Computed values

SevenNet-0 (machine-learned potential) gives Sn₂BiSbSe₅ [Cm] (remark: without LO-TO splitting) a highest zone-center phonon frequency of 151 cm⁻¹.
PET-OMat-S (machine-learned potential) predicts that the CsAlCl₄ (100) surface [Pnma] (5.8 Å film) has a surface energy of 0.04 J/m².
r²SCAN gives PdNiGe [P4/nmm] a lattice constant a of 3.610 Å and a lattice constant c of 6.214 Å. Measurements on it find a = 3.595, c = 6.272 Å (PbFCl type, X-ray diffraction).
r²SCAN gives a Mn-for-Cd substitution (MnCd) (site 3 of 4) in Cd₄Hg₃Te₇ [R3m] (1 in 12) a net spin moment of the cell of 5 μB and a largest spin moment on one atom of 4.518 μB.
r²SCAN predicts that a Hf-for-Ti substitution (HfTi) in TiPtCu₄ [F-43m] (1 in 4) has a substitution energy of -0.71 eV.
GGA-PBEsol predicts that ordered ZnS₀.₇₅Se₀.₂₅ [Cm] has a volume of 20.0 Å³ per atom.
HSE predicts that the Ba₄AgIn (101) surface [P4/mmm] (7.9 Å film) (remark: doubtful: it includes the strain energy of another functional's geometry) has a surface energy of 0.36 J/m².
TM predicts that a Pt-for-Au substitution (PtAu) (next to 2 Au and 10 Ni) in Ni₁₃Au₃ [Amm2] (1 in 6) (remark: doubtful: it includes the strain energy of another functional's geometry) has a substitution energy of -0.65 eV.
HSE gives Cs₄RhO₄ [C2/m] a volume of 25.1 Å³ per atom.
r²SCAN gives ordered LaP₀.₇₅Sb₀.₂₅ [Pmmm] a lattice constant a of 4.358 Å, a lattice constant b of 6.217 Å and a lattice constant c of 8.779 Å.
HSE gives the (11-20) surface of In2Ga2P3As [P3m1] (10.1 Å film) an electron affinity of 3.59 eV.
HSE gives the Na₂Cu₂CrTe₄ (010) surface [C2/m] (5.9 Å film) (remark: doubtful) a theoretical band gap of 0.23 eV.
HSE predicts that a neutral N vacancy in Hf2N [Pnnm] (24-atom cell) has a density of states within about 0.4 eV of the Fermi level of 0.337 states/eV per atom.
HSE predicts that a neutral Ge vacancy (VGe) (next to 3 Hf and 6 Pt) in HfPtGe [P31m] (27-atom cell) has a density of states within about 0.4 eV of the Fermi level of 0.287 states/eV per atom.
HSE predicts that the RaPo₃ (100) surface [P4/mbm] (8.2 Å film) has a mean distance to the nearest neighbour of 3.282 Å, a distance between the film's outermost nuclei of 7.663 Å and a shortest distance between two atoms of 3.108 Å.
SevenNet-0 (machine-learned potential) predicts that a neutral Sn vacancy (site 3 of 3) in Sn3Ge12Si [P3m1] (48-atom cell, from the pure elements) has a formation energy of 0.94 eV.
r2SCAN+D3(BJ) gives Y₄InSeS₂ [I-4m2] a theoretical band gap of 0.00 eV.
SevenNet-l3i5 (machine-learned potential) predicts that Hf₂Mn₃Ga [P6₃/mmc] has a bulk modulus of 158 GPa.
HSE predicts that neutral interstitial O (Oᵢ) in Sc₂Ir₂O₇ [Fd-3m] (44-atom cell, from the pure elements) (remark: doubtful: it includes the strain energy of another functional's geometry) has a formation energy of 0.99 eV.
r2SCAN+D3(BJ) gives a sheet of Y2CBr2 [R-3m] (1 layer) a cleavage energy of 0.26 J/m².
GGA-PBEsol gives a Ni-for-Co substitution (NiCo) in ScRh₂CoC [P4/mmm] (1 in 6) a lattice constant a of 4.061 Å, a lattice constant c of 3.762 Å, a mean distance from the doped site to its 2 nearest neighbours of 1.905 Å and a change in volume per atom of 0.239 %.
GGA-PBEsol predicts that an In-for-Sr substitution (InSr) in Sr₂SnO₄ [Cmce] (1 in 8) (remark: doubtful) has a net spin moment of the cell of 0.280 μB and a largest spin moment on one atom of 0.049 μB.
r²SCAN gives RhAg₈ [I4/mmm] a density of 10.60 g/cm³, a mean distance to the nearest neighbour of 2.830 Å, a lattice constant a of 8.585 Å, a lattice constant c of 4.108 Å and a mean distance from Ag to its 12 nearest neighbours of 2.879 Å.
PET-MAD-S 1.6 (machine-learned potential) gives CaPb2Te3 [P-3m1] a formation energy of -0.97 eV per atom.
GGA-PBEsol predicts that Zn₆S₅Te [C2] has a formation energy of -0.73 eV per atom.
HSE predicts that neutral In on the As site (InAs) (next to 4 Ga) in ordered In₀.₅Ga₀.₅As [Pmm2] (24-atom cell) (remark: doubtful) has a theoretical gap between filled and empty levels of 0.000 eV.
HSE gives a neutral S vacancy (site 2 of 5) in a sheet of Sn4GeS5Se5 (30-atom cell) (remark: doubtful) an electron affinity of 5.01 eV.
r²SCAN predicts that a W-for-Mo substitution (WMo) in Ta₃Mo₂Rh [P4/mmm] (1 in 8) has a density of states within about 0.4 eV of the Fermi level of 0.607 states/eV per atom.
r²SCAN gives Y₃NbRu₄ [P4/mmm] a density of states within about 0.2 eV of the Fermi level of 0.390 states/eV per atom.
GGA-PBEsol gives Ba₂SrZr₂PbO₉ [P-3m1] (remark: doubtful: the cell and its end members may not have kept one structure) an energy of mixing from Ba3Zr2PbO9 and Sr3Zr2PbO9 in the P-3m1 structure of -0.391 meV/atom.
HSE predicts that the Y₃Ni₂AuIn₃ (10-10) surface [P-62m] (13.0 Å film) (remark: doubtful: it includes the strain energy of another functional's geometry) has a surface energy of 1.38 J/m².
r²SCAN gives CoGeTe [Pbca] a theoretical band gap of 0.26 eV. As measured, it has a band gap of 0.6 eV (orthorhombic, approximate).